DFT results

formula; symmetry; system; theory; remark; result
dissociation of adsorbed Al(CH3)2Cl into adsorbed Al(CH3)Cl and CH3 on Al-terminated RuAl(100) with 13.0 preadsorbed F atoms per nm²; -; surface cell area 1.07 nm²; harmonic transition-state theory on optB88-vdW//rev-vdW-DF2; "the same calculation in rev-vdW-DF2 missed its lab check on clean surfaces' barriers; the barrier may be too high, as the path starts above the reactants' lowest state; the surface itself rearranges; the layer rearranges into a higher form than its reference, and a lower one may exist; any barrier to entering the layer is left out; may be too fast, as any rise to the separated fragments isn't counted"; log10 of the unblocked reaction probability per gas-surface encounter at 300 °C (no blocking by the layer) -0.1
the reaction Cu(C2H5)* → Cu* + C2H5* on Al/Cu-terminated η2-CuAl(001) (axes b < c < a); -; -; r2SCAN+rVV10//rev-vdW-DF2; this method puts whole depositions too far uphill; reaction energy at infinite separation of the adsorbed species 0.29 eV
baddeleyite (zirconium dioxide); -; nitrogen-silicon pair (N_O–Si_Zr), charge +2, spin 1/2, on the O site with 3 Zr at a mean 2.09 Å, about C1 symmetry, nucleus: Zr with 7 O at 2.04 to 2.33 Å, 4.4 Å from the atom with the most spin; DD-PBE0 on HSE06 geometries; -; "e²qQ/h (⁹¹Zr) -34.0 MHz; atomic spin population (Voronoi partitioning) 0.004 electrons"
individual C atom on the (100) surface of Ta; -; -; r2SCAN+rVV10; this method missed its lab check on barriers; Ea for hopping along the fast-diffusion direction 1.981 eV
C; Fd-3m; Tc on C's site, charge +1, spin 1, about Td symmetry, nucleus: C with 4 C at 1.53 to 1.55 Å, 4.39 Å from the atom with the most spin, mean of 12 alike; r2SCAN on HSE06 geometries; in a test radical the isotropic part was over 25% off the all-electron value; "isotropic ¹³C hyperfine coupling constant 0.24 MHz; axial component b of the carbon-13 hyperfine tensor (A∥ = a + 2b) 0.22 MHz"
CCCC(C)O* → CCCCC* + O*, Al/Cu-terminated θ-CuAl2(101); -; -; harmonic transition-state theory on rev-vdW-DF2; "this method missed its lab check on barriers; the surface itself rearranges"; "log10 of the rate constant of the forward reaction in s⁻¹ at 200 °C 4.5; log10 of the rate constant of the forward reaction in s⁻¹ at 300 °C 6.1; log10 of the rate constant of the forward reaction in s⁻¹ at 400 °C 7.2; 300 °C reverse rate constant per site at unit coverages, log10(k/s⁻¹) -3.1"
SrF2(111) surface; -; reaction Sr(CH3COO)* + F* + CH3COOH(g) → Sr(CH3COO)2* + HF(g) at a top Sr atom (originally bonded to 7 F), 1.29 nm² surface cell; rev-vdW-DF2//r2SCAN+rVV10; not checked against measurements; energy change on ligand uptake 0.14 eV
OH-terminated α-cristobalite SiO2(101) bearing 4.9 single Si–OH groups per square nanometer; -; "O atom (in C4H13N2O3Si; bonded to O and Si) of the adsorbed product of the step O-SiH(NMe2)2* + O3 → O-Si(NMe2)2(OOOH)* (earlier: SiH(NMe2)3 binds at O-H and loses NMe2 as HNMe2), θ = 0.61 nm⁻²"; r2SCAN+rVV10; the product may have lower forms; "d(O–O) 1.47 Å; oxygen–silicon bond length 1.67 Å; vertical distance above the highest heavy atom of the adsorbate-free surface 2.5 Å"
ZrSiO4; I41/amd; vacancy of O next to a vacancy of O, charge -1, spin 1/2, about C2 symmetry, nucleus: O with 1 Si at 1.61 Å and 2 Zr at 2.21 to 2.24 Å, 2.24 Å from the atom with the most spin, mean of 2 alike; DD-PBE0 on HSE06 geometries; "this charge is never the stable one; the sign means little, as η is near 1"; ¹⁷O quadrupole coupling constant 2.81 MHz
gallium nitride (GaN); -; boron-iron pair (B_Ga–Fe_Ga), net spin moment: 5 μB for charge 0, 4 μB for charge -1; r²SCAN; such values missed their lab check; "relaxation energy in charge state 0, from the equilibrium geometry of charge state -1 0.48 eV; Huang–Rhys factor in charge state 0, starting from the geometry of charge state -1 7.7; energy of the effective phonon mode at charge 0, 1D configuration coordinate for the 0/-1 transition 55 meV; relaxation energy in charge state -1, from the equilibrium geometry of charge state 0 0.46 eV; Huang–Rhys factor in charge state -1, starting from the geometry of charge state 0 7.6; energy of the effective phonon mode at charge -1, 1D configuration coordinate for the 0/-1 transition 53 meV"
SiMe3Cl adsorbed on Ge(100)-(2×1), with one SH and one H on each dimer, and every SH on the same side of the row; -; coverage 0.78 × 10¹⁴ cm⁻², molecular state; r2SCAN+rVV10; -; "surface deformation energy 0.01 eV; E_def(adsorbate) 0.01 eV; ΔE_int of the deformed adsorbate and slab -0.40 eV; nonlocal dispersion contribution to the adsorption energy -0.25 eV"
monoclinic hafnia; -; calcium-vacancy pair (Ca_Hf–v_O), O site with Hf coordination number 3 and average bond distance 2.08 Å, supercell moment 0 μB for charge +2, 1 μB for charge +1, metastable atomic arrangement for charge +1; HSE; one charge is never the lowest (negative U); "charge-state transition level (+/2+) referenced to the VBM 3.91 eV; charge-state transition level (+/2+) under the CBM 1.81 eV"
zinc-blende SiGe; F-43m; niobium on the silicon site (Nb_Si), +1 charge state in the ordered alloy; r²SCAN; "such values missed their lab check; one k-point can split like atoms by about 0.3 eV; the frozen core may make Si's shifts 10 to 20% too large"; "initial-state contribution to the Si 2p XPS binding-energy shift from the pristine crystal, averaged over 3 atoms 3.2 Å from the defect centre 0.40 eV; initial-state contribution to the Si 2p XPS binding-energy shift from the pristine crystal, averaged over 5 atoms 4.1 Å from the defect centre 0.25 eV"
rock salt AlN with Li on 8.33% of the cation sites and Ti on 16.7% of the cation sites; -; stress-free, one quasi-random Al36Ti8Li4N48 cell; DFT-LDA; not checked against measurements; unit-cell dimension a 4.056 Å
amorphous oxide of Ga and Zn in the atomic ratio 5:1; -; "Ga atom (bonded to 4 O and 1 H; to 4 O without the defect; 1.78 Å from the defect) at an O vacancy holding one H (charge -1; as H on metal; the missing O was bonded to 2 Ga and 1 Zn; nearest metals Ga at 1.4 Å, Ga at 1.8 Å, Zn at 2.8 Å, Ga at 3.2 Å and Ga at 3.3 Å)"; LAK on r2SCAN geometries; "such values missed their lab check; a learned potential made the glass; metals trap two of the electrons"; NQCC C_Q for Ga-71 21.4 MHz
•N≡Ga3 dangling bond with an added H, near the interface of HfO2 on GaN(0001); -; distance from interface 2 1.3 Å, within GaN, (000-1) N-face in contact with HfO2; HSE; "one site in one model; a lower structure may be missing; not checked against measurements"; "EB for H relative to H_i 5.1 Å into GaN (EF at GaN VBM, EB > 0 bound) 1.06 eV; binding energy (positive if bound) relative to interstitial H 5.1 Å into the GaN, Fermi level at mid-gap of GaN 2.20 eV; binding energy (bound if positive) versus interstitial H at a depth of 5.1 Å in GaN, Fermi energy at the CBM of GaN 1.86 eV"
Ti(NMe2)4 adsorbed on Si(110), with one H on each top Si atom; -; coverage 0.80 × 10¹⁴ cm⁻², molecular state; r2SCAN+rVV10; -; "net charge of the adsorbed species by Bader partitioning 0.00 e; vacuum-level change caused by the adsorbate -0.14 eV"
reaction Ir(hfac)* + O* → Ir* + CF3C(O)2CHC(CF3)O* on Ir(100); -; hfac: hexafluoroacetylacetonate; harmonic transition-state theory on optB88-vdW//rev-vdW-DF2; "the same calculation in rev-vdW-DF2 missed its lab check on barriers; only an estimate, as no saddle converged"; "log10 of the forward rate constant in s⁻¹ at 200 °C, per site at unit coverages -0.5; log10 of the forward rate constant in s⁻¹ at 300 °C, per site at unit coverages 2.0; log10 of the forward rate constant in s⁻¹ at 400 °C, per site at unit coverages 3.7; 300 °C reverse rate constant per site at unit coverages, log10(k/s⁻¹) 6.3"
clean AlN(10-10) surface; -; ordered monolayer of the thiol C11H24OS (R-SH → RS* + H*, R = 11-hydroxyundecyl, H* on a surface anion), areal density 2.59 nm⁻², 2-molecule supercell; BEEF-vdW on rev-vdW-DF2 geometries; not checked against measurements; reaction energy per molecule relative to the uncoated surface and gas-phase molecules (negative = favorable) -3.56 eV
a-InGaZnO4 cooled at a rate of 3 × 10¹² K/s; -; "O atom (bonded to 2 In and 2 Ga; 3.35 Å from the defect) at an O vacancy holding one H (charge +1; as H on metal; the missing O was bonded to 1 In, 1 Ga and 1 Zn; nearest metals Ga at 1.9 Å, Zn at 1.9 Å, In at 2.2 Å, Ga at 3.5 Å and Ga at 3.5 Å)"; r²SCAN; "such values missed their lab check; a learned potential made the glass"; "C_Q (e²qQ/h) of ¹⁷O 2.40 MHz; EFG asymmetry parameter η 0.20"
atom of titanium in place of silicon at the coincidence boundary between Si-terminated (111) CoSi2 and N-terminated (0001) TaN of the WC structure type; -; area per solute 0.86 nm², supercell with 7:12 surface cells, rotation angle 10.9°, in-plane strains in TaN of -2.2% and -2.2%; GGA-PBEsol; "not checked against measurements; an idealized interface, with no sites tried inside the TaN; a lower structure may exist; the clean interface may be only metastable"; E_seg,min (from a substitutional site in bulk CoSi2, negative if bound) -2.08 eV
aqueous Si–Ge oxidation reaction between H2O2 and the Si(GeH3)(SiH3)(OH)–GeH3 molecular cluster model of SiGe; -; 3 more waters included explicitly, 1 mol dm⁻³ etchant, oxidation proceeds stepwise; ωB97M-V/SMD//B3LYP-D4; "this method missed its lab check; the change with temperature is unreliable; ωB97M-V's barriers for Ge and SiGe are far above those from measured etch rates"; "largest free energy barrier at 80 °C measured from the reactants or any preceding minimum 107.0 kJ/mol; log10 of the per-bond transition state theory rate in s⁻¹ at 80 °C in 1 M etchant -3.0"
rutile tin dioxide; -; silver on the tin site (Ag_Sn), net spin moment: 2 μB for charge -1, 1 μB for charge -2; DD-r2SCAN; such values missed their lab check; "vertical photoionisation energy for electron release from charge state -2 1.60 eV; vertical emission energy for radiative hole capture at charge state -2 2.38 eV"
a shorted capacitor of wurtzite Al0.67Sc0.33N (0001) between Mo(110) electrodes; -; 8 cation planes thick, ordered alloy with zigzag chains of the rarer cation, bcc Mo strained to fit the film, abrupt single-domain model, with Pt in place of the metal of the electrode's first plane at its top interface; PBEsol on r2SCAN+rVV10 geometries; "not checked against measurements; an electrode reconstructed"; "difference in average electron barrier height of the two interfaces (polarization up minus down) -0.23 eV; [E(P↑) − E(P↓)]/A -1.46 J/m2"
clean, distorted cubic TaN(100) surface; -; C atom (bonded to H and 3 F) of intact adsorbed CHF3, θ = 0.65 nm⁻²; PBEsol ΔSCF on r2SCAN+rVV10 geometries; "not checked against measurements; the thin slab distorts; the surface is metastable, as it has a lower form; the slab is probably too thin, so it may be 0.4 eV off"; vacuum-referenced C 1s BE shift (WF of the adsorbate-free surface added) from C coordinated to H and 3 F in CHF3 vapor -2.78 eV
amorphous Al3O3N network; -; reaction Al-O + HCl → Al-Cl + H-O of one molecule with one Al-O bond, attack on Al bonded to 4 O, cleaving one 1.7 Å bond to O that bridges 2 Al at 166°, site chosen for low product energy; rev-vdW-DF2 on r2SCAN+rVV10 geometries; "the same calculation in r2SCAN+rVV10 missed its lab check on reaction energies; a learned potential made the glass; other bonds change too; the search is unsure in glasses with a metal; the molecule falls apart with no barrier; the attacked bond doesn't fully break"; overall reaction energy from the free gas molecule and guest-free glass to the product (negative if downhill) 0.39 eV
amorphous oxide of In and Ga in the atomic ratio 2:1; -; O atom (bonded to 3 In at 2.05 to 2.15 Å), melt-quench model no. 6, without defects; LAK on r2SCAN geometries; "such values missed their lab check; a learned potential made the glass"; C_Q (e²qQ/h) of ¹⁷O 4.28 MHz
Ru(0001), with a quarter layer of O in hcp hollows (2×2); -; "O atom (in C12H9Co2O6; bonded to C; O-C 1.14 Å; one of 2 alike) of reacted dicobalt hexacarbonyl tert-butylacetylene (split into C12H9Co2O6 (on O and Ru) and H (on Ru)), coverage 0.57 per nm²"; PBEsol ΔSCF on r2SCAN+rVV10 geometries; "not checked against measurements; other products may be lower"; ΔEB(O 1s) + Φ(adsorbate-free surface), relative to gaseous Co2(CO)6(HC≡CtBu), O bonded to C -1.70 eV
alpha-Al2O3; R-3c; Ga on Al's site next to Si on Al's site, charge 0, spin 1/2, about C3 symmetry; PBEsol on HSE06 geometries; this charge is never the stable one; "net spin magnetization summed over all Al sites 0.06 electrons; net spin magnetization summed over all Ga sites 0.39 electrons; net spin magnetization summed over all O sites 0.55 electrons; net spin magnetization summed over all Si sites 0.00 electrons"
second transition state in the aqueous oxidation of the Si-Sb bond of SiH2(OH)-SbH2 (a cluster model of antimony-doped silicon) by H2O2 with F⁻; -; "3 further explicit waters, etchant at 1 mol/L, its parts already together, multistep oxidation; at this point: Si-Sb breaks"; ωB97M-V/SMD//B3LYP-D4; the vibrations don't confirm a saddle; "WBI of the Si–Sb bond to the leaving group 0.12; IAO charge on the central Si atom 1.35 e; leaving Sb atom charge (IAO) -0.56 e"
slab of Pca2_1 Hf0.5Zr0.5O2(111) in contact on both sides with the (111) surface of short-circuited iridium electrodes; -; 6 cation planes thick, ordered alloy, fcc Ir strained to fit the film, abrupt single-domain model, polarization counted from cubic fluorite, with 1 O removed for each outermost cation at its top interface, polarized away from the top interface; r2SCAN+rVV10; not checked against measurements; "zero-field Pz of the mid-film structure (cubic fluorite reference) 38.4 μC/cm2; D (mid-film) 40.2 μC/cm2; mid-film strain along the film normal, referenced to bulk with identical in-plane lattice constants -0.1 %; mean out-of-plane polar shift between the cation and anion sublattices in the bulk 0.17 Å"
amorphous oxide of In and Zn in the atomic ratio 5:1; -; "In atom (bonded to 6 O; 2.62 Å from the defect) at interstitial H (charge +1; as a hydroxyl; nearest metals In at 2.6 Å, In at 2.6 Å, In at 2.6 Å, In at 2.8 Å and Zn at 2.8 Å)"; HSE06 on r2SCAN geometries; "such values missed their lab check, which had only other elements; a learned potential made the glass; includes a lasting rearrangement of the glass"; nuclear quadrupole interaction constant C_Q(¹¹⁵In) -193 MHz